Computed values

At the BEEF-vdW level, KBrCl6 (space group C2/m) (remark: doubtful: it includes the strain energy of another functional's geometry) shows a ΔH_f of -0.63 eV atom⁻¹.

At the HSE06 hybrid DFT level, the Sc-Rh-Au compound Sc5RhAu4 (space group P4/mmm, #123) (remark: doubtful: it includes the strain energy of another functional's geometry) shows a ΔH_f of -0.93 eV atom⁻¹.

According to SevenNet-0 (machine-learned potential), the ruthenium nickel silicide RuNi2Si2 (space group I4/mmm, #139) has a ΔH_f of -0.30 eV atom⁻¹.

At the DFT (PBEsol) level, Hg3Zn3Se5Te (space group P3m1) shows a ΔH_f of -0.35 eV atom⁻¹.

At the HSE06 hybrid DFT level, LaLi5 (space group F-43m) shows a ΔH_f of 0.06 eV atom⁻¹.

At the r2SCAN meta-GGA level, KAgCl3 (space group R-3c) (started as R-3c) shows a ΔH_f of -1.25 eV atom⁻¹.

At the vdW-DF-cx level, GeSc2HfO6 (space group P-6m2, #187) (remark: doubtful: it includes the strain energy of another functional's geometry) shows a ΔH_f of -2.93 eV atom⁻¹.

At the MS-B86bl level, the Nb-V-Au compound Nb3VAu2 (space group P-1, #2) (remark: doubtful: it includes the strain energy of another functional's geometry) shows a ΔH_f of -0.15 eV atom⁻¹.

According to r2SCAN meta-GGA, ordered MoSn0.5Ge0.5 (space group R3m, #160) has a ΔH_f of 0.34 eV atom⁻¹.

At the r2SCAN meta-GGA level, MgScPdNi (space group F-43m) shows a ΔH_f of -0.57 eV atom⁻¹.

At the r2SCAN meta-GGA level, the V-Ru compound VRu7 (space group P-6m2, #187) shows a ΔH_f of -0.08 eV atom⁻¹.

At the SevenNet-0 (machine-learned potential) level, CoCuInSb (space group P2/m) shows a ΔH_f of 0.02 eV atom⁻¹.

At the HSE06 hybrid DFT level, ordered Cs2Rb0.5K0.5P (space group P-62m, #189) shows a ΔH_f of -0.17 eV atom⁻¹.

According to HSE06+D3(BJ), AuGaSeTe (space group R3m) (remark: doubtful: it relaxed to a cell whose proportions differ from the given one's by over 8%) has a ΔH_f of 0.00 eV atom⁻¹.

At the DFT (PBEsol) level, the Mn-Ru compound MnRu (space group Imma, #74) shows a ΔH_f of 0.17 eV atom⁻¹.

At the PET-OMat-S (machine-learned potential) level, Sn3Ge3Se5Te (space group P4mm, #99) shows a ΔH_f of -0.29 eV atom⁻¹.

According to rSCAN, pyrochlore Lu2Pt2O7 (remark: doubtful: it includes the strain energy of another functional's geometry) has a ΔH_f of -2.27 eV atom⁻¹.

According to PET-OMat-S (machine-learned potential), the lead tin mercury telluride Pb3SnHg2Te6 (space group P3m1, #156) has a ΔH_f of -0.24 eV atom⁻¹.

At the PET-MAD-S 1.6 (machine-learned potential) level, the zirconium platinum boride Zr2Pt6B (space group Fm-3m, #225) shows a ΔH_f of -0.87 eV atom⁻¹.

At the HSE06 hybrid DFT level, Nb2MoPt (space group P4/mmm) (remark: doubtful: it includes the strain energy of another functional's geometry) shows a ΔH_f of -0.39 eV atom⁻¹.

At the r2SCAN+D3(BJ) level, SbAl4BAs6 (space group P3m1, #156) (remark: doubtful: it includes the strain energy of another functional's geometry) shows a ΔH_f of -0.19 eV atom⁻¹.

At the r2SCAN+D3(BJ) level, ordered GaTe0.5S0.5 (space group P3m1, #156) (P3m1 chemical order, 17% hetero-pairs) shows a ΔH_f of -0.54 eV atom⁻¹.

According to DFT (PBEsol), Rb3SbO4 (space group Imm2, #44) has a ΔH_f of -1.55 eV atom⁻¹.

According to WC, the La-Pd-Pb compound LaPd6Pb (space group P4/mmm, #123) (remark: doubtful: it includes the strain energy of another functional's geometry) has a ΔH_f of -0.52 eV atom⁻¹.